First-principles data

Compound, Symmetry, Case, Theory, Remark, Surface energy [J m⁻²], experiment
titanium monosilicide (TiSi), Cmmm, "(010) surface, 16.7 Å thick film", PBE, -, 1.2, -
(110) zincblende gallium antimonide surface, -, 6.5 Å thick film, PBE, doubtful: it includes the strain energy of another functional's geometry, 0.5, -
(100) Ti₂GeSi₃ surface, C2, 6.3 Å thick film, PBEsol, -, 2.0, -
(110) zincblende gallium arsenide surface, -, 10.2 Å thick film, PBE, -, 0.6, "surface energy = 0.87 J/m² ((110) face, fracture energy, fracture experiments)"